Crystal, System, Method, Remark, Result
amorphous oxide with a metal composition of In:Ga:Zn = 2:3:1, "O atom (bonded to 3 Ga at 1.86 to 1.94 Å), defect-free, quenched sample 4", HSE06 on r2SCAN geometries, such values missed their lab check; a learned potential made the glass, NQCC C_Q for ¹⁷O 6.50 MHz
a-Ga-Zn-O (cation ratio Ga:Zn = 1:1), "O atom (bonded to 2 Ga and 1 Zn at 1.84 to 1.92 Å), defect-free, quenched sample 8", r2SCAN meta-GGA, such values missed their lab check; a learned potential made the glass, NQCC C_Q for ¹⁷O 5.74 MHz; EFG asymmetry parameter η 0.71
a-In-Ga-O (cation ratio In:Ga = 1:1), "O atom (bonded to 2 In and 2 Ga at 2.01 to 2.11 Å), defect-free, quenched sample 6", r2SCAN meta-GGA, such values missed their lab check; a learned potential made the glass, NQCC C_Q for ¹⁷O 2.20 MHz; EFG asymmetry parameter η 0.75
a-Ga-Zn-O (cation ratio Ga:Zn = 5:1), "O atom (bonded to 3 Ga; 3.58 Å from the defect) at interstitial H (charge +1; as a hydroxyl; nearest metals Ga at 2.5 Å, Ga at 2.6 Å, Ga at 3.1 Å, Ga at 3.4 Å and Ga at 3.5 Å)", LAK on r2SCAN geometries, such values missed their lab check; a learned potential made the glass, NQCC C_Q for ¹⁷O 3.32 MHz
a-In-Ga-O (cation ratio In:Ga = 1:2), "O atom (bonded to 2 In and 2 Ga at 1.86 to 2.32 Å), defect-free, quenched sample 5", HSE06 on r2SCAN geometries, such values missed their lab check; a learned potential made the glass, NQCC C_Q for ¹⁷O 2.18 MHz
low-density amorphous InGaZnO4 (5.24 g/cm³), "O atom (bonded to 2 In and 1 Zn; 3.72 Å from the defect) at interstitial H (charge +1; as a hydroxyl; nearest metals Zn at 2.5 Å, Zn at 2.6 Å, Ga at 3.3 Å, Zn at 3.4 Å and In at 3.4 Å)", r2SCAN meta-GGA, "such values missed their lab check; a learned potential made the glass; includes a lasting rearrangement of the glass; the sign means little, as η is near 1", NQCC C_Q for ¹⁷O 5.36 MHz; EFG asymmetry parameter η 0.90
amorphous In-Ga oxide (In:Ga = 2:1), "O atom (bonded to 3 In and 1 Ga at 1.84 to 2.26 Å), defect-free, quenched sample 3", HSE06 on r2SCAN geometries, such values missed their lab check; a learned potential made the glass, NQCC C_Q for ¹⁷O 2.46 MHz
a-In-Zn-O (cation ratio In:Zn = 1:5), "O atom (bonded to 1 In and 3 Zn; 3.72 Å from the defect) at interstitial H (charge +1; as a hydroxyl; nearest metals Zn at 2.4 Å, Zn at 2.4 Å, Zn at 2.5 Å, Zn at 2.8 Å and Zn at 2.8 Å)", r2SCAN meta-GGA, such values missed their lab check; a learned potential made the glass, NQCC C_Q for ¹⁷O -1.74 MHz; EFG asymmetry parameter η 0.67
a-In-Zn-O (cation ratio In:Zn = 5:1), "O atom (bonded to 1 In and 3 Zn at 2.02 to 2.10 Å), defect-free, quenched sample 3", HSE06 on r2SCAN geometries, such values missed their lab check; a learned potential made the glass, NQCC C_Q for ¹⁷O -3.14 MHz
amorphous oxide with a metal composition of In:Ga:Zn = 5:1:3, "O atom (bonded to 3 In and 1 Zn; 3.58 Å from the defect) at interstitial H (charge -1; as H on metal; nearest metals Zn at 1.7 Å, In at 1.9 Å, In at 2.7 Å, In at 3.3 Å and Ga at 3.3 Å)", HSE06 on r2SCAN geometries, such values missed their lab check; a learned potential made the glass; usually not the lowest form at this charge, NQCC C_Q for ¹⁷O 1.84 MHz
a-Ga-Zn-O (cation ratio Ga:Zn = 2:1), "O atom (bonded to 2 Ga and 1 Zn; 2.99 Å from the defect) at an O vacancy holding one H (charge -1; as H on metal; the missing O was bonded to 3 Ga; nearest metals Ga at 1.6 Å, Ga at 1.7 Å, Ga at 2.2 Å, Zn at 3.3 Å and Ga at 3.5 Å)", LAK on r2SCAN geometries, such values missed their lab check; a learned potential made the glass; metals trap two of the electrons, NQCC C_Q for ¹⁷O 4.33 MHz
amorphous In-Ga-Zn oxide (In:Ga:Zn = 1:3:6), "O atom (bonded to 2 Ga and 1 Zn; 1.95 Å from the defect) at an O vacancy holding two H (charge +2; as one H on metal and a hydroxyl; the missing O was bonded to 2 Ga and 1 Zn; nearest metals Ga at 1.8 Å, Ga at 1.9 Å, Zn at 2.6 Å, Zn at 3.2 Å and Ga at 3.4 Å)", r2SCAN meta-GGA, such values missed their lab check; a learned potential made the glass, NQCC C_Q for ¹⁷O 3.52 MHz; EFG asymmetry parameter η 0.36
amorphous Ga2O3, "O atom (bonded to 3 Ga; 2.56 Å from the defect) at an O vacancy (charge 0; the missing O was bonded to 3 Ga; nearest metals Ga at 1.7 Å, Ga at 1.7 Å, Ga at 2.1 Å, Ga at 3.1 Å and Ga at 3.2 Å)", r2SCAN meta-GGA, such values missed their lab check; a learned potential made the glass, NQCC C_Q for ¹⁷O 5.43 MHz; EFG asymmetry parameter η 0.83
amorphous oxide with a metal composition of In:Ga:Zn = 1:3:2, "O atom (neighbours Ga at 1.91 Å (which has 5 O), Ga at 1.92 Å (4 O), Zn at 1.97 Å (4 O), Ga at 2.28 Å (5 O); 3.67 Å from the defect) at interstitial H (charge -1; as H on metal; nearest metals Ga at 1.8 Å, Zn at 1.8 Å, Zn at 2.8 Å, In at 2.9 Å and Ga at 3.1 Å)", r2SCAN meta-GGA, "such values missed their lab check; a learned potential made the glass; usually not the lowest form at this charge; the sign means little, as η is near 1", NQCC C_Q for ¹⁷O 3.50 MHz; EFG asymmetry parameter η 0.94
a-In-Ga-O (cation ratio In:Ga = 1:5), "O atom (bonded to 3 Ga; 3.24 Å from the defect) at an O vacancy holding one H (charge -1; as H on metal; the missing O was bonded to 1 In and 2 Ga; nearest metals Ga at 1.7 Å, In at 1.8 Å, Ga at 2.2 Å, Ga at 3.2 Å and Ga at 3.3 Å)", r2SCAN meta-GGA, "such values missed their lab check; a learned potential made the glass; metals trap two of the electrons, and in HSE06 such forms are almost never as stable as charge +1", NQCC C_Q for ¹⁷O 4.81 MHz; EFG asymmetry parameter η 0.53
a-Ga-Zn-O (cation ratio Ga:Zn = 1:2), "O atom (bonded to 2 Ga and 2 Zn; to 1 Ga and 2 Zn without the defect; 2.64 Å from the defect) at an O vacancy with one H 2.8 Å away (charge -1; as H on metal; the missing O was bonded to 3 Ga; the metals nearest to the vacant site are Ga at 1.5 Å, Ga at 1.6 Å, Ga at 2.5 Å, Zn at 3.3 Å and Zn at 3.7 Å)", LAK on r2SCAN geometries, "such values missed their lab check; a learned potential made the glass; metals trap two of the electrons, and in HSE06 such forms are almost never as stable as charge +1", NQCC C_Q for ¹⁷O 3.03 MHz
amorphous In-Ga-Zn oxide (In:Ga:Zn = 1:1:2), "O atom (bonded to 2 In and 1 Ga; to 2 In, 1 Ga and 1 Zn without the defect; 3.42 Å from the defect) at interstitial H (charge -1; as a hydroxyl; nearest metals Ga at 2.3 Å, Zn at 2.5 Å, Ga at 2.5 Å, Ga at 2.8 Å and Zn at 3.0 Å)", HSE06 on r2SCAN geometries, "such values missed their lab check; a learned potential made the glass; metals trap two of the electrons, and in HSE06 such forms are almost never as stable as charge +1; includes a lasting rearrangement of the glass", NQCC C_Q for ¹⁷O 5.30 MHz
amorphous Ga-Zn oxide (Ga:Zn = 1:5), "O atom (bonded to 4 Zn at 1.96 to 2.03 Å) (the higher in coupling of 2 such), defect-free, quenched sample 3", r2SCAN meta-GGA, such values missed their lab check; a learned potential made the glass, NQCC C_Q for ¹⁷O 2.71 MHz; EFG asymmetry parameter η 0.80
amorphous In-Ga-Zn oxide (In:Ga:Zn = 10:1:1), "O atom (bonded to 4 In; 2.76 Å from the defect) at an O vacancy holding two H (charge +2; as one H on metal and a hydroxyl; the missing O was bonded to 2 Ga and 1 Zn; nearest metals Ga at 1.8 Å, Zn at 1.9 Å, Ga at 2.8 Å, Ga at 3.2 Å and In at 3.5 Å)", r2SCAN meta-GGA, such values missed their lab check; a learned potential made the glass, NQCC C_Q for ¹⁷O 3.26 MHz; EFG asymmetry parameter η 0.30
a-In-Zn-O (cation ratio In:Zn = 1:1), "O atom (bonded to 4 Zn at 1.94 to 2.03 Å), defect-free, quenched sample 6", r2SCAN meta-GGA, such values missed their lab check; a learned potential made the glass, NQCC C_Q for ¹⁷O 2.83 MHz; EFG asymmetry parameter η 0.40
amorphous oxide with a metal composition of In:Ga:Zn = 3:1:1, "O atom (bonded to 3 In and 1 Zn at 2.03 to 2.22 Å), defect-free, quenched sample 8", r2SCAN meta-GGA, such values missed their lab check; a learned potential made the glass, NQCC C_Q for ¹⁷O 2.31 MHz; EFG asymmetry parameter η 0.71
amorphous oxide with a metal composition of In:Ga:Zn = 1:4:1, "O atom (bonded to 1 In and 2 Ga; to 1 In, 2 Ga and 1 Zn without the defect; 3.44 Å from the defect) at interstitial H (charge +1; as a hydroxyl; nearest metals Ga at 2.2 Å, Zn at 2.4 Å, Ga at 2.7 Å, In at 2.8 Å and In at 2.9 Å)", LAK on r2SCAN geometries, such values missed their lab check; a learned potential made the glass, NQCC C_Q for ¹⁷O 5.04 MHz
amorphous oxide with a metal composition of In:Ga:Zn = 2:1:3, "O atom (neighbours Zn at 1.89 Å (which has 4 O), Zn at 1.96 Å (5 O), Zn at 2.09 Å (5 O), In at 2.12 Å (4 O); 2.89 Å from the defect) at interstitial H (charge -1; as H on metal; nearest metals In at 1.8 Å, Zn at 2.4 Å, Zn at 2.5 Å, In at 2.8 Å and Zn at 3.0 Å)", r2SCAN meta-GGA, such values missed their lab check; a learned potential made the glass; usually not the lowest form at this charge, NQCC C_Q for ¹⁷O 1.46 MHz; EFG asymmetry parameter η 0.68
amorphous In-Ga-Zn oxide (In:Ga:Zn = 3:2:1), "O atom (bonded to 2 In and 1 Ga; 2.99 Å from the defect) at an O vacancy holding one H (charge -1; as H on metal; the missing O was bonded to 2 In, 1 Ga and 1 Zn; nearest metals Zn at 1.8 Å, Ga at 2.0 Å, In at 2.2 Å, In at 2.6 Å and In at 3.3 Å)", LAK on r2SCAN geometries, "such values missed their lab check; a learned potential made the glass; it may ionize in a larger cell; metals trap two of the electrons, and in HSE06 such forms are almost never as stable as charge +1; includes a lasting rearrangement of the glass", NQCC C_Q for ¹⁷O 4.55 MHz
amorphous oxide with a metal composition of In:Ga:Zn = 1:2:1, "O atom (bonded to 1 Ga and 2 Zn; 2.95 Å from the defect) at interstitial H (charge -1; as a hydroxyl; nearest metals Zn at 2.3 Å, Zn at 2.4 Å, Zn at 2.6 Å, Ga at 2.8 Å and Ga at 3.5 Å)", HSE06 on r2SCAN geometries, "such values missed their lab check; a learned potential made the glass; metals trap two of the electrons, and in HSE06 such forms are almost never as stable as charge +1; includes a lasting rearrangement of the glass; the sign means little, as η is near 1", NQCC C_Q for ¹⁷O 3.77 MHz
a-In-Zn-O (cation ratio In:Zn = 1:2), "O atom (bonded to 4 Zn; 2.63 Å from the defect) at interstitial H (charge -1; as a hydroxyl; nearest metals Zn at 2.2 Å, In at 2.5 Å, Zn at 2.5 Å, Zn at 2.6 Å and Zn at 2.7 Å)", r2SCAN meta-GGA, "such values missed their lab check; a learned potential made the glass; it may ionize in a larger cell; metals trap two of the electrons, and in HSE06 such forms are almost never as stable as charge +1; includes a lasting rearrangement of the glass", NQCC C_Q for ¹⁷O -2.97 MHz; EFG asymmetry parameter η 0.50
amorphous In-Ga-Zn oxide (In:Ga:Zn = 5:1:6), "O atom (neighbours Zn at 1.97 Å (which has 4 O), In at 2.20 Å (3 O), In at 2.23 Å (6 O), In at 2.41 Å (6 O); 2.62 Å from the defect) at an O vacancy (charge 0; the missing O was bonded to 1 In and 2 Zn; nearest metals In at 1.3 Å, Zn at 1.7 Å, Zn at 2.7 Å, Zn at 2.8 Å and Zn at 3.2 Å)", r2SCAN meta-GGA, "such values missed their lab check; a learned potential made the glass; includes a lasting rearrangement of the glass; the sign means little, as η is near 1", NQCC C_Q for ¹⁷O -0.79 MHz; EFG asymmetry parameter η 0.85
amorphous oxide with a metal composition of In:Ga:Zn = 2:1:1, "O atom (neighbours In at 2.07 Å (which has 7 O), In at 2.11 Å (5 O), In at 2.11 Å (5 O); 2.39 Å from the defect) at an O vacancy holding one H (charge -1; as H on metal; the missing O was bonded to 1 In, 2 Ga and 1 Zn; nearest metals Ga at 1.6 Å, Ga at 1.6 Å, Zn at 2.1 Å, In at 2.1 Å and In at 3.7 Å)", r2SCAN meta-GGA, "such values missed their lab check; a learned potential made the glass; it may ionize in a larger cell; metals trap two of the electrons, and in HSE06 such forms are almost never as stable as charge +1", NQCC C_Q for ¹⁷O 5.45 MHz; EFG asymmetry parameter η 0.30
amorphous In2O3, "O atom (bonded to 4 In at 2.09 to 2.31 Å), defect-free, quenched sample 7", r2SCAN meta-GGA, such values missed their lab check; a learned potential made the glass, NQCC C_Q for ¹⁷O 3.07 MHz; EFG asymmetry parameter η 0.51
a-In-Ga-O (cation ratio In:Ga = 3:1), "O atom (bonded to 3 In and 1 Ga; 3.35 Å from the defect) at an O vacancy with one H 3.7 Å away (charge -1; as H on metal; the missing O was bonded to 2 In and 1 Ga; the metals nearest to the vacant site are In at 2.0 Å, In at 2.0 Å, In at 3.4 Å, In at 3.4 Å and In at 3.5 Å)", r2SCAN meta-GGA, "such values missed their lab check; a learned potential made the glass; metals trap two of the electrons, and in HSE06 such forms are almost never as stable as charge +1", NQCC C_Q for ¹⁷O 1.82 MHz; EFG asymmetry parameter η 0.73
amorphous oxide with a metal composition of In:Ga:Zn = 1:1:4, "O atom (bonded to 1 Ga and 3 Zn; 2.83 Å from the defect) at an O vacancy holding one H (charge -1; as H on metal; the missing O was bonded to 1 Ga and 2 Zn; nearest metals Ga at 1.6 Å, Zn at 1.7 Å, Zn at 2.3 Å, Zn at 3.1 Å and Zn at 3.2 Å)", r2SCAN meta-GGA, "such values missed their lab check; a learned potential made the glass; metals trap two of the electrons, and in HSE06 such forms are almost never as stable as charge +1", NQCC C_Q for ¹⁷O 2.52 MHz; EFG asymmetry parameter η 0.38